{"formula": "(-111) facet of monoclinic HfO2 hydroxylated to 2.3 terminal and 2.3 bridging OH sites per nm²", "case": "band of the skeletal bend at C bonded to Mo and O (mixed with the skeletal bend at Mo bonded to five C and O; skeletal bend at O bonded to C and Hf; the 4th highest in wavenumber of 4 such; one mode per cell) at the reacting site after the step Mo(CO)6 → Mo(CO)5* + CO, 1.3 nm² surface cell", "xc": "DFT-PBEsol", "remark": "such values missed their lab check in r2SCAN+rVV10; the product may have lower forms", "harmonic wavenumber [1/cm]": 333}
{"formula": "pristine mixed-dimer-terminated InP(001)-2×4", "case": "neutral O atom on P's site, 2.77 nm² supercell", "xc": "RPBE//r2SCAN+rVV10", "remark": "r2SCAN+rVV10 missed its lab check; includes a rearrangement of the surface", "segregation energy L7 → L1 (negative = favourable) [eV]": -0.43}
{"formula": "ionization equilibrium [Fe(CH2N5)(H2O)5]⁺ ⇌ H⁺ + [Fe(CH2N5)(OH)(H2O)4] in aqueous media", "case": "ligand, in any protonation state: 5-aminotetrazolate", "xc": "r2SCAN-D4/SMD//B3LYP-D4 with 12 explicit outer waters", "remark": "the same calculation in ωB97M-V/SMD missed its lab check; the method's mean absolute error on like measurements is 2.6 log units", "ionisation constant pKa at 25 °C": 6.3}
{"formula": "Ga–As oxidation by H2O2(aq) in GaAs modeled as the Ga(OH)2(H2O)-AsH2 cluster", "case": "1 M etchant, +6 explicit H2O, multi-step oxidation", "xc": "ωB97M-V/SMD//B3LYP-D4", "remark": "this method missed its lab check; probably too high, as this functional overestimates saddles with a long O-O bond; the metal has fewer neighbors than in many solids, so may react far more easily than its film; the metal may hold too few waters; ωB97M-V's barriers on metals are below measured ones", "gas-phase electronic energy component of the Gibbs free energy of activation at 25 °C [kJ mol⁻¹]": 97.9, "continuum solvation contribution to the Gibbs energy of activation at 25 °C [kJ mol⁻¹]": 17.4, "contribution of the zero-point energy change to the free energy of activation at 25 °C [kJ mol⁻¹]": -3.8, "thermal enthalpy contribution to the Gibbs free energy of activation at 25 °C [kJ mol⁻¹]": -2.7, "entropy correction (-TΔS) to the Gibbs activation energy at 25 °C [kJ mol⁻¹]": 8.0}
{"formula": "AlH(CH3)2* + RuCl4* → AlH(CH3)2Cl* + RuCl3* on RuAl(110) (Al/Ru termination)", "xc": "RPBE//rev-vdW-DF2", "remark": "this method puts whole depositions too far uphill", "ΔEr (each adsorbed species calculated separately) [eV]": 1.02}
{"formula": "a-InZnO (In:Zn = 1:2)", "case": "O atom (bonded to 1 In and 3 Zn at 1.95 to 2.15 Å), undefected host, quenched structure no. 7", "xc": "r2SCAN with semicore states", "remark": "such values missed their lab check; a learned potential made the glass; the sign means little, as η is near 1", "¹⁷O quadrupolar coupling constant C_Q [MHz]": 1.89}
{"formula": "amorphous In-Ga-Zn oxide (In:Ga:Zn = 2:1:3)", "case": "O atom (bonded to 2 In and 2 Zn; 2.75 Å from the defect) at an O vacancy holding one H (charge +1; as H on metal; the missing O was bonded to 2 In, 1 Ga and 1 Zn; nearest metals Ga at 1.7 Å, In at 2.2 Å, In at 2.5 Å, Zn at 2.5 Å and Ga at 3.2 Å)", "xc": "LAK on r2SCAN geometries", "remark": "such values missed their lab check; a learned potential made the glass", "¹⁷O quadrupolar coupling constant C_Q [MHz]": 2.21}
{"formula": "layered hexagonal (held flat) ZnO with Be on 8.33% of the cation sites", "case": "clamped to the wurtzite phase's (0001) plane at -2% biaxial strain, one quasi-random Zn44Be4O48 cell", "xc": "r2SCAN+rVV10", "mean atomic charge of Zn from Bader analysis [e]": 1.29, "mean atomic charge of Be from Bader analysis [e]": 1.75, "mean atomic charge of O from Bader analysis [e]": -1.33}